Relaxed structures from a DFT study of the reaction Si-C + HCl → Si-Cl + H-C of one molecule with one Si-C bond in hydrogenated amorphous silicon carbonitride (SiCN:H) with 21% H (modelled as Si46N32C26H28)

They can include metastable forms, forms that only their symmetry keeps from distorting, and reference structures, such as a clean host or a free molecule. Many lattices were held, and may come from another functional. Learned potentials proposed many of the starting structures, and made any amorphous part.

A cell of the film with the gas or its products, at a minimum along the reaction's path (26 C, 1 Cl, 29 H, 32 N and 46 Si atoms), relaxed in r2SCAN+rVV10:
134
Lattice="10.6766 -0.1583 -0.1676 -0.1569 11.6929 0.0446 -0.16 0.0459 11.3852" pbc="T T T"
H 2.15 1.446 0.224
Si 6.522 5.178 0.181
H 1.795 7.651 0.196
Si 3.683 9.566 0.18
C 6.641 11.181 0.182
C 3.618 11.36 0.311
H 7.395 0.372 0.438
H 1.152 4.714 0.415
N 5.58 6.676 0.449
Si 4.658 2.999 0.501
H 1.363 11.098 0.778
H 6.957 3.12 1.349
H 10.41 6.951 1.285
C 9.386 7.343 1.255
C 6.125 3.838 1.358
Si 9.292 9.155 1.426
N 4.839 9.089 1.532
H 9.776 0.6 1.667
N 3.824 2.132 1.756
Si 6.098 10.33 1.805
H 8.772 6.709 1.89
Si 4.933 7.392 1.942
Si 3.904 0.408 2.012
H 2.551 8.038 1.967
Si 0.978 11.168 2.184
H 2.563 6.327 2.297
H 0.413 1.846 2.374
H 5.913 4.091 2.4
C 7.698 9.535 2.385
N 0.04 9.727 2.439
C -0.023 0.847 2.487
C 3.088 7.263 2.525
H 6.209 0.864 2.61
H 3.87 2.654 2.636
H 6.859 6.06 2.687
C 5.586 0.02 2.965
H 3.8 4.813 2.986
H 8.006 10.348 3.076
N 2.466 11.501 3.122
C 6.216 6.742 3.255
Cl 9.136 4.652 3.587
Si 7.321 8.259 3.694
H 1.38 4.328 3.775
H 9.218 5.966 3.785
Si 10.351 8.958 3.829
N 3.878 4.843 4
Si 10.198 0.399 4.068
H 8.51 1.945 4.068
N 9.013 7.823 4.234
H 0.904 8.372 4.208
N 8.622 0.978 4.379
Si 2.876 7.677 4.363
H 1.347 2 4.637
Si 5.175 5.848 4.656
N 9.921 10.384 4.652
H 6.17 2 4.776
Si 2.285 4.931 4.785
Si 2.904 11.186 4.8
N 6.411 9.127 4.889
Si 5.804 0.571 4.957
C 3.23 9.389 5.074
N 0.601 1.597 5.202
N 1.74 6.581 5.177
N 4.325 7.2 5.161
H 7.462 6.57 5.599
Si 4.862 8.724 5.581
N 4.2 0.501 5.694
Si 8.707 7.294 5.885
N 1.688 11.142 5.986
Si 8.578 0.865 6.106
H 9.285 3.083 6.09
H 2.044 2.986 6.181
C 2.435 3.987 6.345
Si 9.93 9.863 6.33
C 7.019 -0.075 6.423
C 5.507 5.239 6.406
Si 6.947 9.721 6.451
Si 0.987 0.708 6.641
H 6.461 4.714 6.565
N 9.892 6.29 6.639
Si 0.811 7.08 6.569
N 0.589 8.813 6.576
Si 2.11 9.616 6.56
N 8.742 2.484 6.713
C 10.005 -0.111 6.931
C 8.496 8.857 6.922
Si 4.232 3.984 7.035
H 7.642 6.007 7.295
C 5.496 8.846 7.33
Si 4.07 1.007 7.481
N 4.91 2.499 7.656
Si 5.521 6.868 7.702
Si 2.001 4.737 8.042
C 2.136 1.013 8.155
C 1.397 6.479 8.239
C 7.287 6.528 8.181
Si 6.901 0.333 8.283
C 2.73 9.538 8.308
Si 8.871 2.73 8.418
Si 10.185 6.002 8.397
N 3.592 4.576 8.464
Si 8.187 8.061 8.601
Si 4.545 9.812 8.601
Si 9.791 -0.075 8.728
N 9.075 4.457 8.754
C 4.965 11.616 8.763
N 7.315 1.971 8.868
N 10.078 1.606 9.086
Si 1.883 11.031 9.079
N 8.026 11.073 9.118
C 4.37 6.929 9.241
Si 2.557 7.767 9.188
Si 5.797 2.709 9.251
N 1.206 3.854 9.275
Si 1.093 2.141 9.385
Si 7.598 5.166 9.351
C 9.751 7.498 9.509
N 0.262 10.687 9.485
C 6.007 4.417 9.837
Si 4.332 5.159 9.809
C 7.239 8.41 10.22
N 4.644 9.338 10.287
Si 5.491 7.853 10.446
Si 0.007 9.206 10.408
Si 5.062 0.231 10.631
N 5.036 1.971 10.63
Si 7.706 10.177 10.575
Si 1.844 3.894 10.946
C 1.858 8.533 10.9
N 1.585 2.203 11.02
N 7.906 5.659 10.977
Si 8.562 7.218 10.955
N 3.512 4.345 11.166
N 9.339 9.822 11.225

A cell of the film after the reaction (26 C, 1 Cl, 29 H, 32 N and 46 Si atoms), relaxed in r2SCAN+rVV10:
134
Lattice="10.6766 -0.1583 -0.1676 -0.1569 11.6929 0.0446 -0.16 0.0459 11.3852" pbc="T T T"
H 2.339 1.282 0.078
Si 3.711 9.606 0.131
C 6.679 11.22 0.117
Si 6.512 5.179 0.15
H 1.819 7.681 0.198
N 5.495 6.629 0.343
C 3.658 11.386 0.289
H 7.439 0.412 0.359
Si 4.663 2.993 0.541
H 1.127 4.45 0.686
H 1.438 11.094 0.752
H -0.084 7.349 1.232
C 9.52 7.39 1.193
C 6.099 3.884 1.356
N 4.893 9.14 1.446
Si 9.386 9.214 1.393
H 6.942 3.195 1.502
H 9.923 0.639 1.622
Si 6.168 10.385 1.742
N 3.861 2.105 1.799
Si 5.029 7.467 1.848
H 9.162 6.688 1.941
H 7.298 7.044 1.893
H 2.613 7.84 1.911
Si 3.974 0.384 2.009
H 2.847 6.146 2.246
Si 1.081 11.159 2.162
H 5.797 4.244 2.336
C 7.858 9.781 2.327
H 0.577 1.847 2.356
N 0.144 9.733 2.408
C 0.108 0.864 2.465
C 3.237 7.145 2.483
H 6.264 0.882 2.599
H 3.941 2.595 2.694
C 6.634 7.194 2.748
H 8.162 10.71 2.842
C 5.656 0.02 2.937
N 2.57 11.416 3.115
H 3.766 4.581 3.23
H 6.709 6.258 3.283
Si 7.522 8.539 3.628
Si 10.477 8.975 3.81
Si 10.323 0.415 4.041
H 1.188 4.352 3.985
H 8.642 1.966 4.057
N 3.76 4.593 4.248
N 9.104 7.947 4.217
H 1.007 8.344 4.179
Si 3.077 7.529 4.32
N 8.745 0.997 4.362
Cl 6.861 4.407 4.414
H 1.575 1.857 4.615
N 10.049 10.409 4.627
H 6.233 1.945 4.767
N 4.709 7.063 4.821
Si 3.023 11.074 4.781
Si 5.88 0.527 4.942
N 6.514 9.209 4.86
Si 2.174 4.857 4.973
Si 5.086 5.423 5.005
C 3.348 9.228 5.075
N 0.769 1.553 5.162
N 1.934 6.57 5.289
H 7.461 6.67 5.545
Si 5.028 8.601 5.492
N 4.282 0.428 5.676
Si 8.752 7.323 5.801
N 1.805 11.066 5.963
Si 8.681 0.849 6.084
H 8.562 3.21 6.159
Si 9.985 9.854 6.297
C 7.094 -0.076 6.406
H 1.792 2.993 6.392
Si 2.184 9.535 6.532
Si 7.001 9.728 6.455
Si 1.086 0.649 6.6
C 2.253 3.963 6.559
N 9.913 6.286 6.579
Si 0.852 7.073 6.588
N 0.635 8.792 6.552
N 8.915 2.439 6.725
C 5.227 5.241 6.772
C 10.086 -0.121 6.904
H 6.162 4.697 6.941
C 8.544 8.856 6.907
H 7.555 6.043 7.246
Si 4.024 3.929 7.279
C 5.516 8.794 7.287
Si 4.101 0.966 7.462
N 4.863 2.489 7.696
Si 5.454 6.87 7.807
C 2.168 0.996 8.131
Si 1.867 4.731 8.241
C 7.254 6.539 8.169
Si 6.932 0.349 8.253
C 1.362 6.491 8.286
C 2.754 9.509 8.288
Si 8.891 2.718 8.429
Si 10.137 6.016 8.362
Si 4.568 9.802 8.547
Si 8.182 8.065 8.576
Si 9.823 -0.095 8.695
N 3.426 4.457 8.731
N 9.026 4.46 8.713
C 5 11.604 8.727
N 7.305 1.992 8.857
Si 1.905 11.01 9.023
N 10.076 1.575 9.094
N 8.053 11.069 9.073
Si 2.54 7.775 9.206
Si 5.79 2.723 9.27
Si 7.569 5.177 9.341
C 4.293 6.927 9.27
Si 1.086 2.125 9.413
N 0.294 10.67 9.444
N 1.058 3.859 9.468
C 9.737 7.499 9.482
C 5.968 4.441 9.828
Si 4.27 5.181 9.944
C 7.24 8.414 10.217
N 4.667 9.362 10.237
Si 5.476 7.864 10.419
Si 0.025 9.201 10.371
Si 7.732 10.185 10.541
Si 5.089 0.245 10.598
N 5.044 1.985 10.646
Si 8.574 7.224 10.945
C 1.867 8.557 10.889
N 1.657 2.076 11.02
N 7.902 5.67 10.972
Si 1.825 3.784 11.091
N 9.378 9.834 11.174
N 3.471 4.34 11.318

A cell of the film with the gas or its products, at a minimum along the reaction's path (26 C, 1 Cl, 29 H, 32 N and 46 Si atoms), relaxed in r2SCAN+rVV10:
134
Lattice="10.6766 -0.1583 -0.1676 -0.1569 11.6929 0.0446 -0.16 0.0459 11.3852" pbc="T T T"
H 2.157 1.493 0.228
Si 6.555 5.219 0.179
H 1.844 7.689 0.188
Si 3.73 9.601 0.174
C 6.681 11.201 0.177
Cl 8.875 2.44 0.321
C 3.663 11.397 0.297
H 1.178 4.757 0.402
N 5.617 6.721 0.437
H 7.433 0.374 0.474
Si 4.682 3.047 0.499
H 1.423 11.116 0.784
H 10.505 7.028 1.231
C 9.46 7.363 1.247
C 6.077 3.943 1.399
Si 9.347 9.176 1.425
N 4.878 9.127 1.531
H 6.886 3.227 1.563
H 9.856 0.591 1.699
N 3.851 2.165 1.746
Si 6.145 10.357 1.796
H 8.917 6.713 1.932
Si 4.977 7.43 1.936
Si 3.956 0.443 2.003
H 2.598 8.084 1.964
Si 1.044 11.182 2.192
H 2.598 6.374 2.293
H 0.483 1.858 2.364
H 5.73 4.297 2.37
C 7.747 9.566 2.37
N 0.093 9.75 2.438
C 0.059 0.858 2.506
C 3.13 7.306 2.522
H 6.275 0.896 2.594
H 3.893 2.688 2.627
H 6.922 6.111 2.678
C 5.643 0.059 2.951
H 3.813 4.871 2.978
H 8.059 10.382 3.057
N 2.536 11.521 3.119
C 6.268 6.781 3.25
Si 7.379 8.303 3.693
H 1.379 4.391 3.797
Si 10.393 8.994 3.829
H 8.557 1.958 4.04
N 3.902 4.888 3.991
Si 10.267 0.429 4.075
N 9.05 7.907 4.233
H 0.949 8.415 4.222
N 8.684 1.001 4.369
Si 2.924 7.723 4.36
Si 5.215 5.887 4.643
H 1.406 2.033 4.651
N 9.989 10.427 4.652
H 6.232 2.034 4.768
Si 2.32 4.981 4.789
Si 2.963 11.22 4.798
Si 5.859 0.605 4.945
N 6.456 9.175 4.881
N 4.377 7.244 5.148
C 3.279 9.427 5.079
N 0.65 1.65 5.217
N 1.796 6.628 5.183
H 7.523 6.586 5.581
Si 4.912 8.766 5.575
N 4.259 0.54 5.688
Si 8.768 7.319 5.845
N 1.746 11.187 5.982
Si 8.627 0.888 6.094
H 9.36 3.078 6.073
H 2.086 3.027 6.178
C 2.484 4.026 6.339
Si 9.976 9.892 6.324
C 7.071 -0.039 6.425
C 5.552 5.275 6.391
Si 6.999 9.75 6.446
Si 1.041 0.744 6.644
H 6.508 4.754 6.552
N 9.95 6.32 6.62
Si 0.864 7.126 6.566
N 0.641 8.856 6.587
Si 2.159 9.661 6.563
N 8.757 2.525 6.683
C 10.055 -0.082 6.921
C 8.544 8.881 6.913
Si 4.283 4.021 7.026
H 7.689 6.051 7.284
C 5.544 8.884 7.325
Si 4.129 1.042 7.474
N 4.976 2.536 7.649
Si 5.567 6.908 7.693
Si 2.052 4.781 8.033
C 2.198 1.053 8.152
C 1.449 6.522 8.234
C 7.33 6.564 8.172
Si 6.957 0.361 8.284
C 2.782 9.585 8.308
Si 8.941 2.789 8.377
Si 10.234 6.045 8.384
N 3.643 4.607 8.456
Si 8.235 8.093 8.592
Si 4.596 9.851 8.598
C 5.179 -0.036 8.719
Si 9.85 -0.036 8.713
N 9.121 4.505 8.733
N 7.384 2.018 8.909
N 10.146 1.655 9.014
Si 1.944 11.076 9.094
N 8.086 11.124 9.128
Si 5.83 2.757 9.249
C 4.415 6.968 9.23
Si 2.607 7.81 9.182
N 1.25 3.899 9.259
Si 7.64 5.208 9.346
Si 1.151 2.185 9.363
C 9.798 7.533 9.502
N 0.316 10.735 9.489
C 6.048 4.458 9.834
Si 4.372 5.201 9.803
C 7.289 8.448 10.211
N 4.692 9.374 10.282
Si 5.54 7.892 10.436
Si 0.056 9.244 10.402
Si 5.114 0.268 10.632
N 5.094 2.014 10.637
H 8.045 2.114 10.606
Si 7.758 10.209 10.577
Si 1.871 3.939 10.933
C 1.907 8.571 10.893
N 1.623 2.247 11.002
N 7.935 5.706 10.969
Si 8.608 7.255 10.954
N 3.539 4.387 11.151
N 9.39 9.846 11.224

A cell of the film after the reaction (26 C, 1 Cl, 29 H, 32 N and 46 Si atoms), relaxed in r2SCAN+rVV10:
134
Lattice="10.6766 -0.1583 -0.1676 -0.1569 11.6929 0.0446 -0.16 0.0459 11.3852" pbc="T T T"
C 6.692 11.197 0.13
H 1.86 7.659 0.198
Si 3.745 9.559 0.156
C 3.655 11.354 0.228
H 2.094 1.52 0.276
H 1.2 4.793 0.339
H 7.443 0.392 0.383
Si 4.654 2.98 0.384
N 5.811 6.744 0.626
H 1.403 11.15 0.748
Si 6.946 5.375 0.832
C 9.564 7.409 1.166
H 6.902 3.039 1.297
C 6.089 3.781 1.255
H -0.048 7.311 1.272
Si 9.361 9.198 1.378
N 4.86 9.148 1.547
H 9.847 0.686 1.663
N 3.851 2.112 1.662
Si 6.158 10.362 1.766
H 9.149 6.778 1.941
Si 3.95 0.4 1.95
Si 4.973 7.473 2.015
H 2.585 8.092 2.002
Si 1.024 11.212 2.157
H 5.816 3.904 2.316
H 2.619 6.369 2.291
C 7.746 9.543 2.343
H 0.495 1.907 2.387
Cl 8.493 4.764 2.409
N 0.076 9.794 2.424
C 0.053 0.909 2.479
H 3.899 2.652 2.531
C 3.128 7.307 2.54
H 6.255 0.904 2.559
H 6.859 6.123 2.847
C 5.646 0.048 2.908
H 3.858 4.861 2.974
H 8.066 10.357 3.031
N 2.524 11.502 3.081
C 6.192 6.825 3.348
Si 7.37 8.302 3.697
H 1.389 4.331 3.768
Si 10.381 9.003 3.803
H 8.578 1.984 4.046
N 3.908 4.878 3.99
Si 10.267 0.435 4.056
N 9.044 7.905 4.214
H 0.938 8.421 4.191
N 8.691 1.015 4.355
Si 2.899 7.687 4.38
H 1.432 2.007 4.646
N 9.983 10.427 4.64
H 6.223 1.993 4.747
Si 5.184 5.885 4.696
Si 2.308 4.949 4.762
Si 2.947 11.171 4.758
Si 5.864 0.56 4.903
N 6.426 9.154 4.875
N 1.746 6.59 5.142
C 3.273 9.392 5.059
N 0.673 1.618 5.205
N 4.303 7.193 5.257
N 4.257 0.468 5.628
H 7.551 6.528 5.566
Si 4.895 8.726 5.593
Si 8.788 7.275 5.82
N 1.753 11.147 5.972
Si 8.634 0.871 6.079
H 9.424 3.046 6.079
H 2.097 3.012 6.185
C 2.494 4.016 6.322
Si 9.982 9.868 6.31
C 5.572 5.241 6.407
Si 7.006 9.706 6.428
C 6.926 11.601 6.416
H 6.529 4.713 6.538
Si 1.045 0.704 6.632
N 9.964 6.278 6.615
Si 0.869 7.093 6.557
N 0.647 8.824 6.578
Si 2.169 9.622 6.562
N 8.807 2.5 6.681
C 10.06 -0.105 6.912
C 8.554 8.837 6.888
Si 4.288 3.981 6.987
H 7.711 6.003 7.286
C 5.564 8.824 7.329
Si 4.107 0.952 7.395
N 4.942 2.447 7.502
Si 5.598 6.866 7.716
Si 2.099 4.752 8.021
C 2.2 1.004 8.138
Si 6.977 0.275 8.225
C 1.485 6.486 8.221
C 7.357 6.518 8.175
C 2.808 9.527 8.311
Si 8.928 2.722 8.389
N 3.695 4.552 8.45
Si 10.258 5.99 8.374
Si 8.26 8.056 8.571
Si 4.622 9.778 8.604
Si 9.86 -0.08 8.706
C 5.031 11.587 8.706
N 7.373 1.905 8.784
N 9.142 4.453 8.758
Si 5.814 2.596 9.039
N 10.137 1.604 9.066
Si 1.974 11.036 9.104
N 8.098 11.039 9.069
N 1.27 3.861 9.22
Si 2.636 7.754 9.2
Si 7.655 5.159 9.34
C 4.49 6.889 9.308
Si 1.153 2.149 9.358
C 9.826 7.494 9.473
N 0.338 10.688 9.455
C 6.115 4.261 9.641
Si 4.456 5.111 9.81
C 7.336 8.409 10.206
N 4.736 9.297 10.294
Si 0.074 9.215 10.382
N 5.037 1.967 10.491
Si 5.62 7.82 10.503
Si 7.775 10.182 10.543
Si 5.109 0.23 10.563
H 6.453 3.831 10.589
Si 1.88 3.942 10.891
Si 8.652 7.214 10.92
C 1.925 8.532 10.894
N 1.625 2.254 10.997
N 7.911 5.671 10.959
N 3.555 4.369 11.129
N 9.411 9.88 11.186

A cell of the film with the gas or its products, at a minimum along the reaction's path (26 C, 1 Cl, 29 H, 32 N and 46 Si atoms), relaxed in r2SCAN+rVV10:
134
Lattice="11.2932 -0.0652 0.0186 -0.0687 11.1147 0.2766 0.0202 0.2723 11.0325" pbc="T T T"
N 8.825 1.56 0.197
C 5.523 1.42 0.435
N 8.265 5.787 0.433
Si 1.496 2.755 0.486
N 2.716 11.042 0.518
Si 6.979 9.134 0.614
C 5.286 9.814 0.712
Si 9.91 2.848 0.803
C 4.586 4.465 0.825
Si 2.961 5.415 0.901
N 11.08 10.979 0.889
H 10.595 6.999 1.062
H 1.784 7.801 1.113
N 11.07 6.118 1.246
Si 4.393 8.22 1.156
Cl 0.938 8.756 1.3
H 9.25 8.949 1.258
C 8.573 9.821 1.312
C 6.04 7.318 1.4
N 0.134 2.366 1.511
Si 4.609 2.717 1.505
C 2.849 2.259 1.588
Si 5.76 0.091 1.77
Si 2.825 0.466 1.927
Si 5.662 5.366 1.926
Si 8.387 5.317 2.118
Si 0.042 0.727 2.174
H 10.571 4.213 2.193
C 9.561 3.869 2.308
N 6.999 4.352 2.322
H 2.523 2.763 2.508
N 7.083 0.3 2.696
N 3.596 8.302 2.713
C 2.269 5.733 2.812
Si 0.383 6.1 2.825
N 1.465 0.154 2.934
Si 8.476 10.675 3.029
N 8.058 6.804 3.091
C 4.228 11.1 3.132
C 5.086 2.727 3.342
Si 6.343 7.321 3.283
C 9.95 0.72 3.363
H 0.009 4.818 3.401
C 5.045 5.969 3.493
Si 9.763 2.589 3.685
Si 6.861 3.229 3.656
Si 3.491 6.861 3.664
H 1.802 3.177 3.948
Si 4.152 9.45 3.859
C 10.75 7.199 4.052
H 11.225 8.191 4.062
N 5.817 8.784 4.136
Si 4.633 1.14 4.279
Si 4.852 4.33 4.349
Si 2.213 4.54 4.316
N 8.202 2.513 4.354
Si 8.904 7.572 4.38
C 8.622 9.519 4.604
Si 1.808 11.03 4.908
N 6.361 4.181 4.973
N 2.862 9.629 5.067
Si 6.803 9.773 5.208
C 3.041 1.212 5.31
C 5.937 0.273 5.36
H 2.633 2.21 5.444
N 10.516 3.007 5.364
N 1.106 5.179 5.379
Si 9.736 10.948 5.355
N 3.585 4.448 5.453
N 3.454 7.128 5.457
H 6.739 0.985 5.568
Si 0.066 6.541 5.606
N 7.957 6.77 5.676
H 0.296 0.947 6
Si 8.876 2.615 5.952
Si 7.073 5.239 5.992
C 0.235 10.998 5.966
H 3.284 0.851 6.322
Si 2.603 8.414 6.27
N 8.943 0.838 6.398
Si 0.269 4.086 6.403
H 7.716 7.461 6.394
N 8.18 4.068 6.591
Si 3.908 5.83 6.558
C 0.872 7.863 6.583
H 6.805 9.142 6.564
H 5.399 11.181 6.614
H 0.104 8.613 6.791
H 0.41 10.461 6.905
N 5.695 5.743 7.023
C 10.696 5.512 7.108
Si 9.245 4.683 7.728
N 1.179 3.586 7.939
Si 0.816 6.542 7.883
H 6.866 7.822 8.021
Si 8.888 1.033 8.128
C 2.694 6.002 8.084
C 3.172 8.827 8.079
H 4.273 8.87 8.175
C 9.679 2.754 8.281
H 4.563 3.358 8.346
Si 6.624 6.409 8.322
H 2.825 9.847 8.303
H 6.502 0.949 8.537
N 8.223 5.684 8.689
N 7.36 1.191 9.029
Si 2.516 4.399 8.96
H 4.373 0.39 9.142
H 9.013 2.905 9.135
Si 11.285 3.013 9.139
N 4.188 3.786 9.197
H 10.472 10.593 9.211
Si 2.584 7.497 9.345
N 9.616 11.056 9.511
C 0.678 7.153 9.591
H 8.172 8.782 9.613
H 1.068 10.645 9.623
H 0.007 8.014 9.7
N 5.91 6.196 9.853
N 1.09 2.097 10.082
Si 5.428 4.536 10.212
Si 8.448 4.898 10.211
N 7.041 3.785 10.293
N 7.437 8.526 10.26
C 10.295 4.288 10.372
Si 1.239 0.431 10.516
Si 4.448 0.354 10.627
Si 7.184 2.084 10.55
H 4.365 6.96 10.552
C 1.812 4.724 10.805
Si 0.238 5.723 10.752
Si 6.988 7.044 10.943
Si 9.57 0.228 10.977
C 3.439 7.357 11.026

A cell of the film with the gas or its products, at a minimum along the reaction's path (26 C, 1 Cl, 29 H, 32 N and 46 Si atoms), relaxed in r2SCAN+rVV10:
134
Lattice="11.2932 -0.0652 0.0186 -0.0687 11.1147 0.2766 0.0202 0.2723 11.0325" pbc="T T T"
N 8.824 1.543 0.205
C 5.511 1.398 0.428
N 8.228 5.747 0.424
Si 1.488 2.74 0.48
N 2.698 10.973 0.541
Si 6.996 9.118 0.61
C 5.296 9.799 0.696
Si 9.919 2.837 0.816
C 4.586 4.465 0.832
Si 2.952 5.438 0.908
H 10.62 7.088 0.898
N 11.086 10.931 0.88
Si 4.431 8.195 1.082
N 10.888 6.151 1.2
H 9.26 8.939 1.28
C 8.575 9.805 1.318
C 6.046 7.31 1.403
N 0.135 2.324 1.501
Si 4.606 2.709 1.488
C 2.853 2.246 1.566
Si 5.757 0.079 1.764
Si 2.816 0.464 1.928
Si 5.69 5.341 1.927
Cl 0.878 8.56 1.885
Si 8.447 5.318 2.112
Si 0.037 0.689 2.167
C 9.611 3.863 2.33
H 10.632 4.219 2.277
N 7.037 4.355 2.347
H 2.526 2.749 2.486
H 2.58 8.53 2.477
N 7.069 0.274 2.703
Si 0.387 6.387 2.724
N 3.597 8.302 2.718
C 2.275 5.784 2.788
N 1.47 0.179 2.949
Si 8.469 10.66 3.031
N 8.079 6.811 3.074
C 4.222 11.09 3.126
C 5.088 2.716 3.317
H 0.023 5.067 3.287
Si 6.375 7.296 3.283
C 9.946 0.696 3.363
C 5.08 5.958 3.499
Si 9.771 2.573 3.694
Si 6.865 3.22 3.66
Si 3.522 6.798 3.71
H 1.752 3.189 3.872
Si 4.184 9.475 3.91
C 10.697 7.252 4.135
N 5.802 8.764 4.119
Si 2.14 4.558 4.248
H 11.117 8.26 4.244
Si 4.625 1.145 4.267
Si 4.829 4.301 4.339
N 8.203 2.497 4.353
Si 8.88 7.569 4.4
C 8.59 9.513 4.617
Si 1.799 11.028 4.913
N 6.319 4.115 5.004
N 2.855 9.613 5.064
Si 6.787 9.769 5.202
C 3.031 1.217 5.298
C 5.915 0.265 5.352
H 2.608 2.214 5.393
N 10.514 2.976 5.378
N 3.531 4.455 5.398
N 1.061 5.158 5.356
Si 9.723 10.929 5.357
H 6.731 0.969 5.541
N 3.465 7.121 5.47
Si 0.036 6.518 5.614
N 7.871 6.755 5.653
H 0.281 0.926 6.007
Si 8.871 2.595 5.955
Si 7.039 5.203 5.991
C 0.227 10.978 5.97
H 3.278 0.898 6.324
H 7.568 7.453 6.34
Si 2.593 8.397 6.281
N 8.928 0.814 6.398
Si 0.262 4.07 6.407
N 8.18 4.059 6.575
Si 3.88 5.796 6.56
C 0.869 7.838 6.59
H 6.75 9.123 6.551
H 5.386 11.19 6.613
H 0.1 8.594 6.772
H 0.403 10.438 6.907
N 5.663 5.701 7.028
C 10.689 5.493 7.129
Si 9.235 4.664 7.727
N 1.173 3.567 7.942
Si 0.797 6.535 7.896
H 6.84 7.792 8.01
Si 8.882 1.008 8.128
C 2.674 5.987 8.089
C 3.163 8.818 8.081
H 4.263 8.861 8.181
C 9.669 2.73 8.278
Si 6.605 6.378 8.315
H 2.814 9.839 8.301
H 4.532 3.324 8.369
H 6.495 0.924 8.54
N 8.202 5.655 8.684
N 7.355 1.161 9.033
Si 2.494 4.391 8.973
H 4.333 0.372 9.145
H 9.011 2.875 9.139
Si 11.278 2.987 9.138
N 4.164 3.771 9.213
H 10.469 10.573 9.211
Si 2.565 7.493 9.353
N 9.611 11.034 9.511
C 0.668 7.151 9.606
H 8.166 8.754 9.598
H 1.075 10.614 9.622
H 0.006 8.02 9.716
N 5.897 6.176 9.847
N 1.098 2.07 10.078
Si 5.415 4.521 10.214
Si 8.431 4.866 10.206
N 7.023 3.756 10.288
N 7.439 8.503 10.256
C 10.285 4.262 10.369
Si 1.23 0.396 10.521
Si 7.182 2.059 10.55
H 4.366 6.95 10.521
Si 4.43 0.329 10.629
C 1.789 4.726 10.828
Si 0.197 5.72 10.767
Si 6.98 7.02 10.932
C 3.447 7.349 11.008
Si 9.507 11.321 11.256

A cell of the film after the reaction (26 C, 1 Cl, 29 H, 32 N and 46 Si atoms), relaxed in r2SCAN+rVV10:
134
Lattice="11.2932 -0.0652 0.0186 -0.0687 11.1147 0.2766 0.0202 0.2723 11.0325" pbc="T T T"
N 8.859 1.603 0.233
C 5.531 1.398 0.404
N 8.156 5.688 0.449
H 10.125 7.173 0.438
Si 1.506 2.773 0.474
N 2.703 10.983 0.528
Si 6.988 9.104 0.635
C 5.293 9.793 0.712
Si 9.965 2.9 0.84
C 4.701 4.44 0.79
Si 3.09 5.379 0.855
N 11.111 10.938 0.89
N 10.61 6.454 0.98
Si 4.395 8.189 1.138
H 9.257 8.994 1.315
C 8.562 9.852 1.341
C 6.055 7.317 1.395
N 0.162 2.349 1.506
C 2.877 2.259 1.538
Si 4.638 2.703 1.469
Si 5.764 0.092 1.756
Si 2.834 0.474 1.917
Si 5.763 5.314 1.943
Cl 1.025 8.563 2.024
Si 8.456 5.336 2.148
Si 0.056 0.713 2.173
H 10.769 4.339 2.332
C 9.744 3.977 2.396
N 7.103 4.313 2.392
H 2.557 2.759 2.46
Si 11.127 6.953 2.527
H 1.576 5.781 2.62
N 7.073 0.392 2.681
C 2.619 5.497 2.736
N 3.67 8.231 2.72
N 1.488 0.201 2.947
H 0.257 5.696 2.908
N 8.078 6.855 3.093
Si 8.444 10.728 3.05
C 4.23 11.09 3.116
C 5.093 2.715 3.31
Si 6.358 7.331 3.267
C 9.963 0.723 3.366
C 5.176 5.929 3.535
Si 9.828 2.607 3.722
Si 6.883 3.171 3.688
Si 3.608 6.789 3.662
Si 4.159 9.433 3.832
H 1.859 3.065 3.96
N 5.826 8.806 4.127
C 10.529 7.455 4.202
Si 4.62 1.143 4.263
Si 2.259 4.451 4.255
N 8.26 2.515 4.367
Si 4.863 4.287 4.357
H 10.962 8.444 4.386
Si 8.744 7.668 4.475
C 8.526 9.595 4.654
Si 1.815 11.018 4.909
N 2.878 9.616 5.038
N 6.323 4.026 5.064
N 0.986 5.129 5.104
Si 6.744 9.816 5.238
C 3.046 1.187 5.33
C 5.921 0.322 5.364
N 10.553 2.954 5.392
N 3.567 4.433 5.447
N 3.506 7.098 5.439
Si 9.717 10.958 5.371
H 6.743 1.025 5.524
H 2.633 2.174 5.512
Si 0.059 6.535 5.501
N 7.797 6.786 5.688
H 0.298 0.914 6.003
Si 8.907 2.612 5.98
Si 7.032 5.191 5.983
C 0.231 10.966 5.962
Si 2.644 8.391 6.229
H 3.326 0.794 6.32
Si 0.29 4.093 6.331
H 7.35 7.48 6.298
H 5.468 0.164 6.356
N 8.949 0.838 6.421
N 8.236 4.111 6.547
C 0.92 7.828 6.493
Si 3.919 5.803 6.556
H 6.7 9.16 6.585
H 0.152 8.589 6.662
H 0.404 10.425 6.9
C 10.743 5.523 7.043
N 5.686 5.704 7.035
Si 9.283 4.724 7.694
Si 0.84 6.562 7.825
N 1.19 3.6 7.907
H 6.856 7.826 8.015
C 3.192 8.816 8.043
Si 8.914 1.034 8.145
C 2.699 6 8.055
H 4.293 8.863 8.14
C 9.687 2.779 8.269
Si 6.648 6.405 8.299
H 2.844 9.839 8.255
H 4.507 3.297 8.364
H 6.536 0.911 8.564
N 8.262 5.7 8.679
Si 2.506 4.415 8.946
H 4.351 0.347 9.137
N 7.396 1.156 9.052
H 9.005 2.938 9.109
Si 0.004 3.096 9.104
N 4.167 3.782 9.199
H 10.522 10.638 9.249
Si 2.605 7.499 9.326
C 0.697 7.193 9.537
N 9.649 11.077 9.536
H 0.053 8.078 9.621
H 8.136 8.774 9.573
H 1.084 10.655 9.608
N 5.924 6.179 9.813
N 1.103 2.109 10.069
N 7.058 3.748 10.214
Si 5.463 4.516 10.165
Si 8.443 4.874 10.191
N 7.488 8.49 10.296
C 10.31 4.314 10.379
Si 1.243 0.431 10.513
H 4.414 6.991 10.487
Si 4.447 0.316 10.623
Si 7.209 2.07 10.554
Si 0.187 5.817 10.74
C 1.79 4.778 10.846
Si 6.968 7.012 10.936
Si 9.59 0.246 11.005
C 3.483 7.338 10.985
